Computed values

ordered VSe1.75S0.25 in P3m1, No. 156 | MACE-MPA-0 (machine-learned potential) (remark: doubtful: it includes the strain energy of another functional's geometry) | excess enthalpy over a mechanical mixture of P-3m1 VSe2 and P-3m1 VS2: 2.202 meV per atom